First-principles data

formula & symmetry & functional & result \\
\hline
EuIr3Ge7 & R-3c, #167 & r²SCAN & maximum local spin magnetic moment μ_spin within a sphere 6.65 μ_B; average spin splitting within 1 eV below the valence band maximum 0.015 eV; average spin splitting in the lowest 1 eV of unoccupied states 0.012 eV; max. current spin polarization P_max 0.0 %; energy by which the best altermagnetic configuration is favored over the best non-altermagnetic one -1.2 meV per magnetic atom \\
Ta4VS8 & P63/mmc, #194 & r²SCAN & maximum local spin magnetic moment μ_spin within a sphere 1.84 μ_B \\
Sr6CrN5 & P63/mcm, #193 & r²SCAN & maximum local spin magnetic moment μ_spin within a sphere 0.80 μ_B \\
K3NpPu2O9 & Cm & r²SCAN+U & maximum local spin magnetic moment μ_spin within a sphere 3.44 μ_B \\
Mn2Pd3Pt7 & Fmmm, #69 & r²SCAN & maximum local spin magnetic moment μ_spin within a sphere 4.11 μ_B \\
FrZnCmTe3 & Cmcm & r²SCAN+rVV10 & maximum local spin magnetic moment μ_spin within a sphere 6.81 μ_B; energy by which the best altermagnetic configuration is favored over the best non-altermagnetic one -3.9 meV per magnetic atom \\
Mn4O(PO4)2 & P21/c, #14 & r²SCAN+U & maximum local spin magnetic moment μ_spin within a sphere 4.21 μ_B; energy by which the best altermagnetic configuration is favored over the best non-altermagnetic one -2.0 meV per magnetic atom \\
RbCu2SnCl8 & P-1 & r²SCAN+U+rVV10 & maximum local spin magnetic moment μ_spin within a sphere 0.32 μ_B \\
YMnIr & Imma, #74 & r²SCAN & maximum local spin magnetic moment μ_spin within a sphere 3.53 μ_B; average spin splitting within 1 eV below the valence band maximum 0.175 eV; average spin splitting in the lowest 1 eV of unoccupied states 0.22 eV; max. current spin polarization P_max 24 %; energy by which the best altermagnetic configuration is favored over the best non-altermagnetic one 42 meV per magnetic atom \\
Na2CeYTe4 & P2/m & r²SCAN+rVV10 & maximum local spin magnetic moment μ_spin within a sphere 1.04 μ_B \\
Ba2Mn3O8 & C2/m, #12 & r²SCAN+U & maximum local spin magnetic moment μ_spin within a sphere 2.63 μ_B \\
NiC4O4·4H2O & C2/c, #15 & r²SCAN+U+rVV10 & maximum local spin magnetic moment μ_spin within a sphere 1.74 μ_B; average spin splitting within 1 eV below the valence band maximum 0.051 eV; average spin splitting in the lowest 1 eV of unoccupied states 0.003 eV; energy by which the best altermagnetic configuration is favored over the best non-altermagnetic one -0.1 meV per magnetic atom \\